## La2AgAu3In4 (P-4m2)
r2SCAN meta-GGA results
D(EF): 0.54 per eV per atom

## Rh5IrAl6 intermetallic (No. 65)
r2SCAN meta-GGA results
product of resistivity and electron mean free path along the least favourable axis: 18.8 ×10⁻¹⁶ Ω m²